First-principles data

HSE06 ΔSCF on r²SCAN+rVV10 geometries run on amorphous Al2O3 surface with OH at an areal density of 7.2 nm⁻², C atom (in C2F3O2; bonded to 2 O and C) of reacted CF3COOH (split into C2F3O2 (on Al) and H (on O)), 0.90 nm⁻² coverage (remark: not checked against measurements; one small patch, and a learned potential made the glass; the surface is metastable, as it has a lower form; other products may be lower; less sure, as electrons probably drifted into a level that the hole pulls down) finished: C 1s XPS chemical shift referenced to the C atom bonded to C and 2 O in the free CF3COOH molecule = -1.76 eV
r²SCAN ΔSCF on r²SCAN+rVV10 geometries run on uncovered, distorted (100) face of TaN in its cubic phase, C atom (in C4F6; bonded to 2 F and 2 C; one of 2 alike) of reacted octafluorocyclobutane (split into C4F6 (on Ta) and 2 × F (on Ta)), 0.65 nm⁻² coverage (remark: not checked against measurements; the thin slab distorts; the surface is metastable, as it has a lower form; the slab is probably too thin, so it may be 0.4 eV off; other products may be lower) finished: core-level C 1s binding-energy shift (relative to C bonded to 2 F and 2 C in gaseous C4F8, after adding the adsorbate-free surface's work function) = -2.82 eV, initial-state part of the C 1s shift (relative to C bonded to 2 F and 2 C in gaseous C4F8, after adding the adsorbate-free surface's work function) = 0.23 eV, final-state (screening) part of the C 1s shift (relative to C bonded to 2 F and 2 C in gaseous C4F8, after adding the adsorbate-free surface's work function) = -3.05 eV
HSE06 ΔSCF on r²SCAN+rVV10 geometries run on amorphous SiO2 surface with OH at an areal density of 4.1 nm⁻², C atom (in CH3; bonded to 3 H, and to Si of the surface) of reacted AlMe3 (split into C2H6Al (on O) and CH3 (on Si)), 0.69 nm⁻² coverage (remark: not checked against measurements; one small patch, and a learned potential made the glass; the surface is metastable, as it has a lower form; other products may be lower) finished: C 1s CLS (reference: C bonded to 3 H and Al in TMAl gas) = 1.14 eV
HSE06 ΔSCF on r²SCAN+rVV10 geometries run on clean AlN(10-10) surface, C atom (in C6H18HfN3; bonded to 3 H and N; C-N 1.46 Å) of the adsorbed product of the step Hf(NMe2)4 → Hf(NMe2)3* + NMe2*, 1.08 nm⁻² coverage (remark: not checked against measurements; the product may have lower forms) finished: C 1s BE shift from C attached to 3 H and one N in TDMAHf vapor = -0.69 eV
r²SCAN ΔSCF on r²SCAN+rVV10 geometries run on hydroxylated monoclinic HfO2(-111), with 2.3 terminal OH and 2.3 bridging OH per nm², C atom (bonded to 3 H and C; one of 3 alike) of intact adsorbed NEt3, coverage 0.76 per nm² (remark: not checked against measurements) finished: core-level C 1s binding-energy shift (relative to C bonded to 3 H and C in gaseous NEt3) = -0.08 eV, initial-state part of the C 1s shift (relative to C bonded to 3 H and C in gaseous NEt3) = 0.85 eV, final-state (screening) part of the C 1s shift (relative to C bonded to 3 H and C in gaseous NEt3) = -0.93 eV
r²SCAN ΔSCF on r²SCAN+rVV10 geometries run on pristine Rh(111), C atom (bonded to H and 2 C, and to Rh of the surface; one of 4 alike) of intact adsorbed benzotriazole, 1.01 nm⁻² coverage (remark: not checked against measurements) finished: core-level C 1s binding-energy shift (relative to C bonded to H and 2 C in gaseous benzotriazole, 1.38 and 1.39 Å from its heavy neighbours, after adding the adsorbate-free surface's work function) = -1.30 eV, initial-state part of the C 1s shift (relative to C bonded to H and 2 C in gaseous benzotriazole, 1.38 and 1.39 Å from its heavy neighbours, after adding the adsorbate-free surface's work function) = 1.42 eV, final-state (screening) part of the C 1s shift (relative to C bonded to H and 2 C in gaseous benzotriazole, 1.38 and 1.39 Å from its heavy neighbours, after adding the adsorbate-free surface's work function) = -2.72 eV
r²SCAN ΔSCF run on monoclinic ZrO2, complex formed by a carbon dopant on an oxygen site and a nitrogen dopant on an oxygen site, charge +1, on the O site with 3 Zr at 2.05 to 2.16 Å, atom: C with 1 N at 1.28 Å and 4 Zr at 2.34 to 2.84 Å, part of the defect (remark: such values missed their lab check; less sure, as charge may have moved towards the hole) finished: C 1s core-level shift with respect to the carbon interstitial in the +4 charge state = -7.77 eV, final-state contribution to the C 1s core-level shift relative to interstitial C in charge state +4 = -1.40 eV
PBEsol ΔSCF on r²SCAN+rVV10 geometries run on hydroxylated anatase TiO2(001), with 4.7 terminal OH per nm², C atom (in C9H21O3Ti; bonded to H, O and 2 C; one of 3 alike) of the adsorbed product of the step O-H* + Ti(OiPr)4 → O-Ti(OiPr)3* + iPrOH, coverage 0.78 per nm² (remark: not checked against measurements; the real surface's full reconstruction is left out; the product may have lower forms) finished: core-level C 1s binding-energy shift (relative to C bonded to H, O and 2 C in gaseous Ti(OiPr)4) = -0.62 eV
r²SCAN ΔSCF on r²SCAN+rVV10 geometries run on amorphous InGaZnO4 surface with OH at an areal density of 6.9 nm⁻², C atom (bonded to H and 2 C, and to In of the surface) of intact adsorbed MgCp2, 0.86 nm⁻² coverage (remark: not checked against measurements; one small patch, and a learned potential made the glass; the surface is metastable, as it has a lower form; partly dissociated, with a bond stretched by over 18%; a bond of the surface opens) finished: C 1s binding energy shift relative to C bonded to H, 2 C and Mg in gas-phase MgCp2 = -0.97 eV, initial-state part of the C 1s shift (relative to C bonded to H, 2 C and Mg in gaseous MgCp2) = 0.34 eV, final-state (screening) part of the C 1s shift (relative to C bonded to H, 2 C and Mg in gaseous MgCp2) = -1.31 eV
r²SCAN ΔSCF on r²SCAN+rVV10 geometries run on pristine Ru(0001), C atom (bonded to 3 H and N; one of 8 alike) of intact adsorbed Hf(NMe2)4, 0.99 nm⁻² coverage (remark: not checked against measurements) finished: ΔBE(C 1s) vs. C bonded to 3 H and N in Hf(NMe2)4(g) after adding Φ of the adsorbate-free surface = -0.29 eV, initial-state contribution to the C 1s core-level shift relative to C bonded to 3 H and N in gas-phase Hf(NMe2)4, with the work function of the adsorbate-free surface added = 2.13 eV, final-state (screening) part of the C 1s shift (relative to C bonded to 3 H and N in gaseous Hf(NMe2)4, after adding the adsorbate-free surface's work function) = -2.42 eV
PBEsol ΔSCF on r²SCAN+rVV10 geometries run on β-Si3N4(0001) surface with 6.0 NH2 and 6.0 NH groups per nm², C atom (in C2H6Al; bonded to 3 H and Al; one of 2 alike) of the adsorbed product of the step N-H* + AlMe3 → N-AlMe2* + CH4, 0.67 nm⁻² coverage (remark: not checked against measurements; the product may have lower forms) finished: C 1s CLS (reference: C bonded to 3 H and Al in TMAl gas) = -2.61 eV
r²SCAN ΔSCF on r²SCAN+rVV10 geometries run on clean (001)-oriented C54 TiSi2 surface, C atom (in C4F5; bonded to 2 C, and to Ti of the surface) of reacted octafluorocyclobutane (split into F (on Ti), C4F5 (on Ti) and 2 × F (on Si and Ti)), 0.64 nm⁻² coverage (remark: not checked against measurements; the thin slab distorts; the surface is metastable, as it has a lower form; other products may be lower) finished: core-level C 1s binding-energy shift (relative to C bonded to 2 F and 2 C in gaseous C4F8, after adding the adsorbate-free surface's work function) = -9.94 eV, initial-state part of the C 1s shift (relative to C bonded to 2 F and 2 C in gaseous C4F8, after adding the adsorbate-free surface's work function) = -6.67 eV, final-state (screening) part of the C 1s shift (relative to C bonded to 2 F and 2 C in gaseous C4F8, after adding the adsorbate-free surface's work function) = -3.27 eV